Relaxed structures from a DFT study of these cases:
- an N vacancy with added H near the interface of Si3N4 on the polar faces of GaN
- an N vacancy near the interface of Si3N4 on the polar faces of GaN

They can include metastable forms and reference structures, such as a clean host or a free molecule. Learned potentials proposed many of the starting structures, and made any amorphous part.

A periodic cell (Ga75H22N145Si50, charge +1, net moment 1 μB), relaxed in r2SCAN:
292
Lattice="11.4786 0 0 -0.4415 11.4701 0 -0.2932 -0.2245 23.9293" pbc="T T T"
H 7.189 10.315 0.042
N 10.167 1.249 0.46
N 0.018 6.622 0.525
N 9.172 4.417 0.701
N 1.686 0.432 0.842
N 6.994 1.965 0.802
N 0.756 3.57 0.845
N 6.11 4.981 0.766
N 2.164 8.858 0.83
N 10.537 9.638 0.781
N 4.305 11.101 0.813
N 3.841 2.715 0.855
N 3.046 5.775 0.852
N 8.295 7.356 0.916
N 5.257 8.081 0.899
N 7.413 10.407 1.022
Ga 8.736 2.505 1.264
Ga 1.77 7.029 1.349
Ga 10.128 7.84 1.336
Ga 9.231 10.974 1.31
Ga 0.407 1.68 1.37
Ga 5.693 3.17 1.417
Ga 10.945 4.881 1.422
Ga 4.736 6.266 1.416
Ga 0.838 10.181 1.384
Ga 6.531 0.278 1.472
Ga 3.367 0.901 1.471
Ga 2.578 4.088 1.469
Ga 7.827 5.566 1.461
Ga 3.91 9.338 1.5
Ga 6.994 8.615 1.56
N 0.355 1.735 3.341
N 8.793 2.499 3.275
N 10.963 4.828 3.342
N 1.686 7.085 3.34
N 10.1 7.84 3.303
N 9.217 10.931 3.293
N 6.53 0.192 3.417
N 3.469 0.942 3.415
N 5.651 3.254 3.373
N 2.566 3.999 3.407
N 7.866 5.546 3.38
N 4.806 6.313 3.384
N 3.904 9.359 3.417
N 0.811 10.117 3.359
N 6.998 8.606 3.464
Ga 1.677 0.441 3.99
Ga 10.09 1.227 3.986
Ga 7.009 1.991 3.962
Ga 3.895 2.729 4.025
Ga 0.799 3.503 3.994
Ga 9.205 4.264 3.977
Ga 6.093 5.026 4.017
Ga 3.015 5.804 3.977
Ga -0.056 6.599 4.008
Ga 8.348 7.33 4.012
Ga 2.115 8.854 4.017
Ga 10.527 9.639 3.967
Ga 7.455 10.42 4.005
Ga 5.224 8.079 4.054
Ga 4.339 11.15 4.061
N 10.093 1.204 5.95
N 7.003 1.972 5.929
N 0.808 3.495 5.949
N 9.211 4.26 5.931
N 3.015 5.796 5.941
N 10.527 9.633 5.932
N 1.685 0.44 5.962
N 3.896 2.728 5.974
N 6.107 5.021 5.96
N -0.067 6.574 5.957
N 8.34 7.332 5.956
N 5.223 8.087 5.989
N 2.126 8.864 5.969
N 7.452 10.4 5.96
N 4.338 11.147 6.005
Ga 7.879 5.54 6.55
Ga 6.556 0.192 6.594
Ga 3.441 0.952 6.618
Ga 0.378 1.714 6.613
Ga 8.761 2.47 6.566
Ga 5.667 3.226 6.576
Ga 2.576 4.013 6.587
Ga 10.982 4.777 6.57
Ga 4.775 6.292 6.585
Ga 1.71 7.075 6.588
Ga 10.101 7.865 6.59
Ga 6.999 8.612 6.57
Ga 3.889 9.358 6.609
Ga 0.805 10.136 6.618
Ga 9.214 10.894 6.603
N 8.758 2.455 8.517
N 5.66 3.209 8.527
N 2.583 4.004 8.547
N 11.002 4.772 8.524
N 7.877 5.541 8.495
N 4.779 6.28 8.533
N 1.719 7.076 8.535
N 10.108 7.886 8.546
N 6.993 8.608 8.521
N 6.544 0.17 8.561
N 3.44 0.948 8.578
N 0.389 1.702 8.589
N 3.888 9.339 8.554
N 0.814 10.129 8.598
N 9.213 10.88 8.571
Ga 9.215 4.256 9.064
Ga 6.104 4.994 9.11
Ga -0.051 6.584 9.117
Ga 8.334 7.337 9.095
Ga 5.229 8.066 9.134
Ga 10.09 1.197 9.182
Ga 6.989 1.958 9.168
Ga 3.892 2.731 9.206
Ga 0.843 3.486 9.211
Ga 3.012 5.783 9.19
Ga 2.133 8.845 9.226
Ga 7.441 10.378 9.182
Ga 4.313 11.124 9.169
Ga 1.705 0.422 9.284
Ga 10.546 9.657 9.279
N 9.22 4.263 10.983
N -0.052 6.612 11.046
N 8.345 7.34 11.028
N 10.075 1.194 11.129
N 6.988 1.94 11.141
N 6.105 4.955 11.056
N 3.011 5.783 11.142
N 5.246 8.031 11.083
N 4.272 11.075 11.11
N 3.887 2.736 11.167
N 0.844 3.492 11.204
N 2.148 8.819 11.192
N 7.427 10.366 11.167
N 1.716 0.402 11.28
N 10.554 9.707 11.338
Ga 7.867 5.521 11.537
Ga 10.975 4.82 11.568
Ga 6.47 0.14 11.704
Ga 8.776 2.504 11.659
Ga 4.802 6.236 11.704
Ga 10.102 7.866 11.705
Ga 6.996 8.56 11.682
Ga 5.659 3.198 11.754
Ga 1.689 7.033 11.802
Ga 3.935 9.27 11.759
Ga 3.49 0.947 11.854
Ga 0.355 1.693 11.852
Ga 2.6 4.033 11.917
Ga 9.128 10.964 11.87
Ga 0.93 10.085 12.032
H 0.217 1.557 13.394
N 8.057 5.563 13.433
N 6.07 -0.01 13.53
H 3.801 1.137 13.452
N 8.995 2.85 13.522
N 10.822 5.108 13.495
N 5.014 6.094 13.608
N 9.957 7.69 13.641
N 7.015 8.176 13.604
N 1.412 7.112 13.733
N 5.55 3.138 13.837
N 2.919 4.282 13.804
N 4.069 8.674 13.769
H 0.007 4.446 13.924
Si 8.36 7.165 13.871
N 8.998 -0.052 13.979
Si 9.19 4.458 13.97
N 1.525 9.793 14.001
H 6.518 3.381 14.073
H 4.271 9.613 14.149
Si -0.183 6.729 14.204
Si 5.496 7.586 14.234
Si 4.537 4.64 14.344
Si 5.528 1.329 14.539
H 0.451 2.639 14.537
Si 2.381 8.331 14.505
H 9.268 10.897 14.538
Si 6.903 11.212 14.625
Si 8.824 1.664 14.713
N 7.219 1.409 15.237
N 0.542 3.398 15.22
Si 2.173 3.911 15.291
Si 0.851 10.576 15.304
N 1.469 0.797 15.515
H 8.409 6.777 15.489
N 9.247 4.465 15.689
N 3.356 2.739 15.846
N 10.632 10.625 15.796
N 4.609 0.466 15.895
N 10.047 1.856 15.947
N -0.401 6.527 15.921
N 5.764 7.674 15.945
H 8.38 8.611 15.946
N 6.461 10.256 15.929
N 4.726 4.831 16.068
Si 10.583 3.47 16.198
N 2.817 8.033 16.188
Si -0.143 0.81 16.33
Si 2.987 1.173 16.261
Si 9.492 6.036 16.314
N 1.992 5.237 16.454
Si 7.025 8.759 16.479
Si 4.571 3.331 16.948
Si 4.396 7.947 16.924
N 1.3 10.034 16.931
Si 5.206 10.918 16.964
H 6.472 2.06 17.075
Si 3.503 5.385 17.226
Si 0.542 5.712 17.187
Si -0.327 10.242 17.421
N 10.991 4.284 17.641
N 4.223 9.583 17.57
N 5.733 2.381 17.7
Si 2.497 9.159 17.666
N 2.615 1.324 17.917
H 6.726 5.979 17.928
N 9.197 6.59 17.868
N -0.133 0.394 18.058
N 4.098 6.704 18.114
N 6.805 0.158 18.213
N 3.567 3.984 18.202
N 7.073 8.849 18.186
H 2.075 0.595 18.356
N 10.524 9.089 18.357
N 0.518 6.763 18.55
Si 10.415 7.449 18.719
H 8.685 2.22 18.776
Si 7.89 6.031 18.828
Si 2.79 2.683 18.923
Si 7.356 10.438 18.947
N 9.631 2.29 19.139
Si 10.062 3.962 19.136
Si 5.832 1.333 19.195
N 8.403 4.519 19.407
N 2.011 8.85 19.413
Si 10.358 0.793 19.457
N 8.946 10.823 19.621
Si 6.507 8.176 19.732
Si 4.28 6.31 19.842
N 4.996 -0.143 20.003
N 4.046 2.176 19.984
N 1.519 3.002 20.024
Si 1.481 7.249 19.98
Si 10.114 9.53 19.983
N -0.361 4.921 20.088
N 5.427 4.922 20.197
N 2.542 5.878 20.232
N 7.497 6.903 20.252
N 4.899 7.947 20.292
N 9.856 7.875 20.273
N 6.478 2.511 20.386
N 6.667 9.771 20.374
N 2.166 0.307 20.519
Si 7.14 4.083 20.476
Si 1.268 4.623 20.634
Si 1.717 10.051 20.717
Si 3.807 0.683 20.818
Si 4.946 3.36 20.76
Si 4.798 9.727 20.863
N -0.023 9.929 21.034
N 11.008 1.022 21.144
Si 1.174 1.598 21.072
Si 8.729 7.372 21.447
N 0.693 7.366 21.603
H 0.21 8.268 21.647
H -0.266 10.768 21.555
N 3.15 9.863 21.759
Si 7.29 10.098 21.966
N 8.374 0.292 22.207
N 7.345 4.347 22.208
N 0.78 4.808 22.311
N 9.559 6.002 22.314
N 8.269 8.755 22.327
N 4.483 3.63 22.394
N 4.089 0.94 22.487
Si 9.804 1.286 22.526
N 10.104 3.058 22.537
N 5.552 10.133 22.463
H 7.591 0.807 22.631
N 1.679 2.285 22.574
H 5.431 6.13 22.58
Si -0.169 6.224 22.62
Si 8.954 4.41 22.861
Si 5.751 4.737 22.949
Si 4.07 10.828 23.003
Si 3.425 2.395 23.072
Si 0.376 3.342 23.055
H 1.935 8.637 23.738
H 10.176 9.393 23.689
H 7.945 7.289 23.835
H 4.999 7.915 23.809

A periodic cell (Ga75H22N145Si50, charge +2), relaxed in r2SCAN:
292
Lattice="11.4786 0 0 -0.4415 11.4701 0 -0.2932 -0.2245 23.9293" pbc="T T T"
H 7.261 10.291 0.021
N 10.161 1.226 0.44
N 0.034 6.627 0.542
N 9.185 4.401 0.686
N 1.689 0.43 0.838
N 6.995 1.963 0.794
N 3.841 2.71 0.838
N 0.763 3.564 0.834
N 6.132 4.978 0.765
N 2.169 8.855 0.833
N 10.542 9.633 0.785
N 4.306 11.088 0.777
N 3.058 5.774 0.862
N 8.307 7.353 0.93
N 5.268 8.076 0.896
N 7.422 10.399 1.011
Ga 8.738 2.496 1.251
Ga 9.236 10.969 1.319
Ga 6.534 0.27 1.444
Ga 0.406 1.676 1.357
Ga 5.694 3.168 1.409
Ga 10.952 4.872 1.42
Ga 4.753 6.261 1.414
Ga 1.787 7.028 1.365
Ga 10.137 7.839 1.351
Ga 0.845 10.181 1.386
Ga 3.374 0.898 1.454
Ga 2.586 4.084 1.463
Ga 7.847 5.558 1.462
Ga 3.92 9.335 1.492
Ga 7.001 8.611 1.562
N 0.359 1.742 3.336
N 8.8 2.505 3.27
N 10.97 4.833 3.341
N 10.109 7.847 3.315
N 9.224 10.938 3.3
N 6.537 0.196 3.4
N 3.477 0.947 3.405
N 5.657 3.261 3.37
N 2.573 4.003 3.407
N 7.878 5.55 3.384
N 4.817 6.317 3.387
N 1.695 7.09 3.353
N 3.913 9.364 3.413
N 0.818 10.123 3.363
N 7.006 8.612 3.468
Ga 1.685 0.451 3.981
Ga 10.095 1.238 3.985
Ga 7.015 1.996 3.952
Ga 3.904 2.735 4.022
Ga 0.806 3.51 3.992
Ga 9.214 4.268 3.979
Ga 6.104 5.03 4.017
Ga 3.027 5.807 3.978
Ga -0.048 6.603 4.014
Ga 8.355 7.335 4.015
Ga 2.125 8.862 4.017
Ga 10.535 9.647 3.972
Ga 7.459 10.428 4.002
Ga 4.348 11.157 4.05
Ga 5.232 8.083 4.054
N 7.011 1.99 5.929
N 9.219 4.278 5.938
N 10.534 9.649 5.942
N 1.692 0.46 5.961
N 10.098 1.227 5.957
N 3.905 2.746 5.978
N 0.813 3.514 5.955
N 6.119 5.035 5.966
N 3.025 5.808 5.95
N -0.063 6.586 5.97
N 8.348 7.347 5.966
N 5.231 8.098 5.995
N 2.134 8.878 5.974
N 7.458 10.416 5.962
N 4.347 11.162 6
Ga 6.563 0.213 6.586
Ga 3.45 0.969 6.61
Ga 0.386 1.735 6.612
Ga 8.766 2.494 6.574
Ga 5.676 3.244 6.58
Ga 2.581 4.026 6.59
Ga 10.985 4.79 6.583
Ga 7.887 5.555 6.556
Ga 4.786 6.303 6.59
Ga 1.717 7.088 6.587
Ga 10.108 7.881 6.595
Ga 7.007 8.628 6.567
Ga 3.899 9.374 6.604
Ga 0.816 10.156 6.61
Ga 9.221 10.916 6.596
N 8.763 2.502 8.537
N 5.671 3.239 8.541
N 7.884 5.57 8.51
N 4.791 6.295 8.549
N 1.721 7.093 8.542
N 7.002 8.632 8.527
N 6.553 0.2 8.558
N 3.452 0.973 8.575
N 0.398 1.732 8.596
N 2.583 4.024 8.559
N 10.999 4.796 8.551
N 10.113 7.909 8.569
N 3.898 9.361 8.555
N 0.825 10.156 8.6
N 9.221 10.917 8.571
Ga 9.212 4.3 9.108
Ga 6.124 5.018 9.136
Ga -0.044 6.602 9.124
Ga 8.333 7.359 9.101
Ga 5.236 8.086 9.127
Ga 10.096 1.238 9.177
Ga 6.997 1.983 9.175
Ga 3.903 2.755 9.204
Ga 0.843 3.515 9.228
Ga 3.018 5.803 9.189
Ga 2.142 8.864 9.211
Ga 7.448 10.408 9.165
Ga 4.324 11.149 9.159
Ga 1.718 0.454 9.273
Ga 10.554 9.695 9.255
N 10.077 1.255 11.124
N 9.207 4.345 11.051
N 6.139 4.987 11.102
N 3.008 5.808 11.146
N -0.058 6.643 11.076
N 8.348 7.38 11.057
N 5.257 8.051 11.084
N 7.441 10.404 11.149
N 4.284 11.101 11.106
N 7 1.965 11.155
N 3.901 2.765 11.171
N 0.834 3.533 11.242
N 2.155 8.835 11.184
N 1.734 0.441 11.277
N 10.562 9.75 11.357
Ga 10.971 4.861 11.63
Ga 10.1 7.912 11.63
Ga 6.482 0.162 11.703
Ga 8.778 2.562 11.68
Ga 7.866 5.602 11.65
Ga 4.799 6.254 11.698
Ga 6.997 8.613 11.664
Ga 3.942 9.294 11.734
Ga 3.511 0.977 11.846
Ga 5.673 3.219 11.771
Ga 1.691 7.058 11.807
Ga 9.128 11.03 11.845
Ga 0.359 1.718 11.853
Ga 2.608 4.055 11.918
Ga 0.96 10.123 11.997
H 0.202 1.513 13.389
N 6.102 -0.047 13.534
H 3.875 1.147 13.455
N 8.965 2.952 13.535
N 10.787 5.232 13.585
N 8.114 5.766 13.613
N 5.03 6.098 13.6
N 6.978 8.296 13.606
N 9.965 7.868 13.715
N 2.942 4.287 13.795
N 1.403 7.135 13.752
N 4.073 8.68 13.751
N 9.03 0.003 13.915
N 5.572 3.137 13.852
H -0.017 4.553 14.007
H 10.162 8.821 14.044
N 1.573 9.798 13.958
H 6.541 3.368 14.098
Si 9.171 4.549 14.083
Si 8.296 7.359 14.085
H 4.282 9.625 14.116
Si 5.472 7.601 14.207
Si 4.551 4.639 14.35
Si -0.155 6.774 14.315
H 0.434 2.653 14.43
Si 5.542 1.3 14.53
Si 2.411 8.339 14.493
H 9.331 11.007 14.477
Si 6.963 11.191 14.601
Si 8.823 1.719 14.7
N 0.533 3.406 15.119
N 7.236 1.376 15.24
Si 2.166 3.894 15.258
Si 0.923 10.586 15.258
N 1.51 0.79 15.503
N 9.199 4.309 15.743
N 10.685 10.585 15.667
N 3.357 2.721 15.833
N 4.651 0.424 15.893
N 10.092 1.811 15.896
N 5.767 7.62 15.911
N 6.647 10.163 15.909
N -0.435 6.8 16.023
N 4.691 4.826 16.077
Si 10.612 3.432 16.17
N 2.852 8.02 16.163
Si -0.115 0.771 16.272
Si 3.016 1.161 16.282
H 9.04 5.08 16.38
N 1.924 5.255 16.386
Si 7.098 8.591 16.436
Si 9.774 7.609 16.941
Si 4.424 7.9 16.916
N 1.321 10 16.891
Si 5.291 10.853 16.917
H 6.41 2.052 17.048
Si 4.525 3.331 16.974
Si 3.429 5.387 17.195
Si 0.483 5.725 17.181
Si -0.326 10.179 17.311
N 4.29 9.549 17.527
N 11.056 4.2 17.605
Si 2.546 9.142 17.612
N 5.681 2.343 17.704
H 6.779 6.016 17.843
N 2.585 1.341 17.922
N 10.308 8.911 17.945
N -0.143 0.293 17.988
N 9.345 6.425 18.063
N 4.073 6.677 18.097
N 7.126 8.747 18.142
N 6.86 0.109 18.159
N 3.473 3.99 18.179
H 2.078 0.588 18.361
N 0.58 6.743 18.583
H 8.731 2.112 18.661
Si 7.889 5.957 18.807
Si 2.663 2.719 18.934
Si 7.382 10.358 18.881
Si 5.901 1.263 19.144
N 9.646 2.183 19.098
Si 10.051 3.861 19.058
N 8.348 4.401 19.331
N 2.11 8.833 19.33
Si 10.371 0.673 19.422
Si 10.545 6.497 19.372
N 8.983 10.664 19.5
Si 6.504 8.106 19.733
Si 10.099 9.292 19.67
Si 4.277 6.254 19.828
N 4.97 -0.082 19.932
Si 1.595 7.256 19.947
N 1.289 3.015 19.957
N 3.817 2.285 20.104
N 10.916 4.963 20.064
N 5.425 4.881 20.155
N 2.555 5.846 20.253
N 7.49 6.836 20.252
N 9.878 7.756 20.303
N 4.893 7.909 20.261
N 6.64 9.74 20.301
N 6.398 2.452 20.362
Si 7.116 4.008 20.448
N 2.14 0.307 20.498
Si 1.119 4.639 20.613
N -0.029 9.877 20.595
Si 1.722 10.053 20.584
Si 3.775 0.726 20.791
Si 4.892 3.352 20.756
Si 4.775 9.727 20.799
N 10.99 0.922 21.128
Si 1.13 1.586 21.056
H -0.381 10.701 21.104
Si 8.688 7.353 21.481
H 0.159 8.224 21.52
N 0.693 7.356 21.55
N 3.138 9.866 21.669
Si 7.256 10.089 21.914
N 8.361 0.277 22.137
N 7.363 4.285 22.174
N 0.766 4.82 22.315
N 8.203 8.739 22.305
N 4.515 3.627 22.409
N 9.545 6.015 22.359
N 5.528 10.139 22.389
H 7.561 0.817 22.491
N 4.078 0.93 22.463
Si 9.8 1.248 22.507
N 1.676 2.293 22.532
N 10.12 3.023 22.513
H 5.497 6.108 22.555
Si -0.165 6.229 22.657
Si 8.969 4.382 22.842
Si 5.785 4.713 22.948
Si 3.429 2.395 23.048
Si 0.38 3.342 23.044
Si 4.053 10.821 22.96
H 1.935 8.63 23.74
H 10.182 9.395 23.693
H 7.956 7.276 23.849
H 5.014 7.905 23.805

A periodic cell (Ga75H22N145Si50, charge +2), relaxed in r2SCAN:
292
Lattice="11.4786 0 0 -0.4415 11.4701 0 -0.2932 -0.2245 23.9293" pbc="T T T"
H 7.251 10.286 0.03
N 10.165 1.236 0.444
N 0.039 6.634 0.544
N 9.188 4.409 0.69
N 1.691 0.436 0.834
N 6.997 1.968 0.797
N 3.844 2.717 0.84
N 0.768 3.572 0.835
N 6.136 4.983 0.771
N 2.173 8.861 0.833
N 10.544 9.638 0.786
N 4.305 11.098 0.785
N 3.063 5.78 0.862
N 8.309 7.356 0.935
N 5.271 8.082 0.899
N 7.422 10.403 1.017
Ga 8.741 2.502 1.254
Ga 9.238 10.973 1.319
Ga 6.535 0.275 1.449
Ga 0.41 1.682 1.357
Ga 5.697 3.172 1.413
Ga 10.956 4.877 1.423
Ga 4.755 6.266 1.419
Ga 1.791 7.033 1.367
Ga 10.139 7.844 1.352
Ga 0.847 10.187 1.385
Ga 3.373 0.906 1.458
Ga 2.589 4.091 1.466
Ga 7.85 5.562 1.469
Ga 3.922 9.341 1.494
Ga 7.003 8.614 1.569
N 0.361 1.743 3.334
N 8.801 2.506 3.271
N 10.972 4.833 3.343
N 10.11 7.847 3.315
N 9.225 10.937 3.3
N 6.538 0.196 3.403
N 3.477 0.949 3.407
N 5.658 3.261 3.372
N 2.574 4.004 3.408
N 7.879 5.55 3.389
N 4.818 6.317 3.391
N 1.696 7.091 3.353
N 3.914 9.364 3.414
N 0.819 10.125 3.361
N 7.007 8.611 3.473
Ga 1.685 0.451 3.983
Ga 10.098 1.237 3.984
Ga 7.017 1.995 3.953
Ga 3.903 2.735 4.023
Ga 0.808 3.509 3.993
Ga 9.215 4.267 3.982
Ga 6.106 5.03 4.02
Ga 3.027 5.807 3.979
Ga -0.047 6.603 4.015
Ga 8.357 7.334 4.019
Ga 2.125 8.863 4.017
Ga 10.536 9.646 3.972
Ga 7.461 10.427 4.004
Ga 5.232 8.084 4.058
Ga 4.347 11.158 4.051
N 7.011 1.983 5.928
N 9.218 4.272 5.941
N 3.022 5.803 5.949
N 10.534 9.642 5.94
N 1.691 0.455 5.96
N 10.099 1.221 5.953
N 3.903 2.741 5.977
N 0.813 3.508 5.954
N 6.118 5.03 5.97
N -0.063 6.582 5.969
N 8.348 7.341 5.969
N 5.231 8.095 5.999
N 2.134 8.873 5.972
N 7.458 10.409 5.964
N 4.345 11.158 6
Ga 6.562 0.206 6.584
Ga 3.448 0.964 6.611
Ga 0.385 1.729 6.614
Ga 8.767 2.485 6.571
Ga 5.675 3.235 6.576
Ga 2.58 4.021 6.591
Ga 10.987 4.786 6.58
Ga 7.888 5.55 6.56
Ga 4.782 6.297 6.586
Ga 1.715 7.084 6.587
Ga 10.107 7.875 6.598
Ga 7.008 8.621 6.572
Ga 3.896 9.37 6.604
Ga 0.815 10.15 6.611
Ga 9.223 10.91 6.594
N 8.763 2.482 8.532
N 5.666 3.223 8.535
N 11.001 4.787 8.543
N 7.883 5.559 8.518
N 4.782 6.285 8.544
N 1.718 7.087 8.539
N 7.002 8.618 8.537
N 6.551 0.189 8.555
N 3.449 0.963 8.576
N 0.396 1.723 8.597
N 2.581 4.016 8.56
N 10.11 7.899 8.569
N 3.893 9.353 8.555
N 0.825 10.147 8.596
N 9.223 10.905 8.564
Ga 9.219 4.278 9.095
Ga 6.112 5.003 9.116
Ga -0.047 6.592 9.128
Ga 8.34 7.347 9.113
Ga 5.228 8.075 9.117
Ga 10.096 1.221 9.18
Ga 6.996 1.972 9.171
Ga 3.897 2.744 9.204
Ga 0.839 3.506 9.23
Ga 3.009 5.795 9.19
Ga 2.135 8.855 9.214
Ga 7.453 10.404 9.158
Ga 4.322 11.141 9.157
Ga 1.714 0.442 9.277
Ga 10.555 9.684 9.261
N 9.216 4.304 11.031
N 10.079 1.227 11.127
N 6.112 4.962 11.078
N -0.056 6.628 11.066
N 8.345 7.358 11.087
N 5.24 8.035 11.079
N 7.446 10.398 11.141
N 4.285 11.091 11.105
N 6.997 1.949 11.152
N 3.893 2.751 11.173
N 0.828 3.521 11.241
N 2.999 5.798 11.151
N 2.149 8.824 11.189
N 1.733 0.429 11.28
N 10.572 9.745 11.323
Ga 10.967 4.854 11.64
Ga 7.854 5.533 11.588
Ga 6.977 8.617 11.618
Ga 6.484 0.148 11.7
Ga 8.782 2.529 11.681
Ga 4.79 6.232 11.684
Ga 10.133 7.915 11.681
Ga 3.93 9.289 11.72
Ga 5.665 3.196 11.762
Ga 1.678 7.046 11.826
Ga 3.506 0.963 11.852
Ga 0.357 1.707 11.856
Ga 2.598 4.043 11.914
Ga 9.143 10.995 11.86
Ga 0.949 10.112 12.009
H 0.206 1.516 13.394
N 6.112 -0.079 13.533
H 3.881 1.127 13.453
N 8.963 2.903 13.539
N 10.768 5.209 13.584
N 8.027 5.66 13.553
N 5.026 6.077 13.604
N 9.932 7.82 13.649
N 6.981 8.261 13.576
Si 8.351 7.288 13.717
N 2.936 4.277 13.797
N 1.363 7.141 13.76
N 4.081 8.665 13.773
N 9.047 -0.047 13.928
N 5.582 3.114 13.859
H -0.031 4.55 14.007
N 1.598 9.817 13.966
H 6.553 3.36 14.086
Si 9.155 4.515 14.058
Si 5.483 7.595 14.134
H 4.284 9.62 14.113
Si 4.545 4.607 14.344
Si -0.254 6.836 14.281
H 0.431 2.659 14.444
Si 5.574 1.273 14.535
Si 2.383 8.332 14.494
H 9.35 10.931 14.473
Si 6.975 11.134 14.597
Si 8.844 1.669 14.704
N 0.53 3.402 15.144
N 7.255 1.317 15.252
Si 2.153 3.907 15.265
Si 0.917 10.6 15.256
N 1.533 0.808 15.504
N 9.173 4.315 15.729
N 10.692 10.63 15.691
N 3.377 2.757 15.843
N 4.669 0.431 15.896
N 10.093 1.819 15.911
N 5.826 7.506 15.943
N 6.609 10.069 15.887
N 10.996 6.835 16.015
N 4.727 4.864 16.081
H 5.893 6.476 16.121
Si 10.591 3.45 16.17
N 2.858 8.028 16.169
Si -0.093 0.801 16.287
Si 3.035 1.185 16.276
H 9.051 5.117 16.334
N 1.916 5.274 16.391
Si 7.265 8.581 16.492
Si 9.724 7.669 16.934
Si 4.4 7.931 16.949
N 1.32 10.017 16.893
Si 5.31 10.848 16.913
H 6.423 2.057 17.04
Si 4.546 3.353 16.986
Si 3.411 5.4 17.206
Si 0.453 5.772 17.154
Si -0.327 10.208 17.32
N 4.295 9.558 17.525
N 11.036 4.235 17.595
Si 2.529 9.163 17.624
N 5.703 2.359 17.702
N 2.605 1.359 17.918
H 6.785 6.035 17.89
N -0.121 0.324 18.01
N 10.312 8.944 17.965
N 9.341 6.467 18.077
N 4.101 6.682 18.096
N 6.866 0.108 18.152
N 3.488 4.008 18.184
N 7.107 8.763 18.185
H 2.079 0.61 18.344
N 0.584 6.772 18.574
H 8.739 2.138 18.666
Si 7.908 5.986 18.84
Si 2.671 2.733 18.936
Si 7.383 10.373 18.909
Si 5.911 1.274 19.142
N 9.653 2.21 19.105
Si 10.057 3.889 19.054
N 8.354 4.424 19.342
N 2.117 8.852 19.337
Si 10.377 0.699 19.43
Si 10.55 6.53 19.368
N 8.985 10.691 19.515
Si 10.107 9.317 19.681
Si 4.286 6.268 19.845
Si 6.51 8.128 19.765
N 4.978 -0.068 19.934
Si 1.595 7.272 19.945
N 1.294 3.032 19.953
N 3.825 2.301 20.105
N 10.924 4.992 20.059
N 5.431 4.896 20.161
N 2.562 5.865 20.244
N 7.493 6.855 20.283
N 9.884 7.781 20.317
N 4.894 7.925 20.273
N 6.642 9.763 20.33
N 6.406 2.465 20.359
N 2.148 0.326 20.498
Si 7.126 4.02 20.455
Si 1.119 4.656 20.609
N -0.021 9.895 20.615
Si 1.726 10.073 20.594
Si 3.782 0.743 20.793
Si 4.9 3.365 20.76
Si 4.779 9.746 20.816
N 10.996 0.942 21.135
Si 1.136 1.603 21.057
H -0.372 10.72 21.125
Si 8.7 7.376 21.498
H 0.17 8.239 21.526
N 0.702 7.369 21.552
N 3.141 9.885 21.676
Si 7.262 10.112 21.937
N 8.363 0.298 22.149
N 7.369 4.294 22.181
N 0.774 4.833 22.312
N 8.21 8.761 22.323
N 4.522 3.639 22.413
N 9.552 6.029 22.366
N 5.529 10.156 22.407
H 7.567 0.838 22.514
N 4.085 0.945 22.466
Si 9.806 1.265 22.514
N 1.684 2.309 22.532
N 10.127 3.039 22.517
H 5.507 6.118 22.563
Si -0.158 6.241 22.658
Si 8.975 4.396 22.848
Si 0.387 3.357 23.045
Si 5.792 4.722 22.955
Si 4.053 10.838 22.971
Si 3.434 2.409 23.052
H 1.938 8.634 23.74
H 10.181 9.399 23.694
H 5.017 7.909 23.809
H 7.955 7.279 23.854
